Calculated properties

MgSiAsP (#9), V_As by r2SCAN with HSE06 band edges -> charge-state transition level (+3/+2) referenced to the VBM 0.16 eV, charge-state transition level (+3/+2) under the CBM 1.70 eV, charge-state transition level (+2/+1) referenced to the VBM 0.23 eV, charge-state transition level (+2/+1) under the CBM 1.63 eV, charge-state transition level (+1/0) referenced to the VBM 0.87 eV, charge-state transition level (+1/0) under the CBM 1.00 eV
Ba4SeS3 (#65), H_i by HSE -> charge-state transition level (+1/−1) referenced to the VBM 2.04 eV, charge-state transition level (+1/−1) under the CBM 0.95 eV
α-quartz germania, Hf_Ge-N_O associate by PBE0 -> charge-state transition level (+1/0) referenced to the VBM 2.57 eV, charge-state transition level (0/−1) referenced to the VBM 4.02 eV
Sr2ZrO4 (#55), Al_Zr by r2SCAN with HSE06 band edges (remark: further charges may be stable) -> charge-state transition level (+1/−1) referenced to the VBM 1.03 eV, charge-state transition level (+1/−1) under the CBM 4.08 eV